Calculated properties

Formula; Space group; Functional; Result
Mg7PdIn2; C2/c; r2SCAN meta-GGA; "unsigned quadrupole coupling constant (QCC) of In 163 MHz; highest In NQR frequency 25.9 MHz"
Fr2RbEuCl6; R-3m, No. 166; r²SCAN+rVV10; band center ε_3p − E_VBM of occupied Cl states -1.08 eV
HfRu3B; Pm-3m, No. 221; r2SCAN meta-GGA; "shear modulus μ 157 GPa; Young's modulus 392 GPa; Poisson's ratio 0.25; crystallographic density Dx 11.9 g cm⁻³; bulk modulus under hydrostatic loading 260 GPa; universal anisotropy index A^U 0.13"
Sr3Mn2AmO8; Amm2, No. 38; r²SCAN+U; "μ_0M_s 0.83 T; P(EF) 100 %"